{"formula": "monoclinic HgIn₄Te₃", "sg": "P2/c, #13", "case": "(121) face", "xc": "r2SCAN meta-GGA", "E_surf [J/m^2]": 0.20}
{"formula": "orthorhombic Hf₃WN₆", "sg": "Cmc2₁, #36", "xc": "Boltzmann equation in r²SCAN", "Wigner coherence term as a fraction of the total lattice thermal conductivity at room temperature (r2SCAN, Boltzmann transport) [%]": 6.33, "ratio of largest to smallest principal lattice thermal conductivity at room temperature from the phonon Boltzmann equation at the r²SCAN level": 1.74, "κ_lat along the lowest-conductivity axis (T = 300 K, BTE, r²SCAN) [W/m-K]": 4.13, "mean ratio of phonon line width to phonon frequency at room temperature (DFT-BTE, r2SCAN) [%]": 1.64, "direction-averaged lattice contribution to the thermal conductivity at room temperature from Boltzmann transport theory at the r2SCAN level [W/m-K]": 5.93, "r²SCAN κl,avg at room temperature and grain size d = 20 nm [W/m-K]": 2.48}
{"formula": "monoclinic Cs₃Nd(PO₄)₂", "sg": "P2₁/m, #11", "case": "(201̄) face", "xc": "r2SCAN meta-GGA", "E_surf [J/m^2]": 0.32}
{"formula": "trigonal HoCrTeO₆", "sg": "P3̄1c, #163", "case": "(101̄2) face", "xc": "r²SCAN+U+rVV10", "E_surf [J/m^2]": 1.56}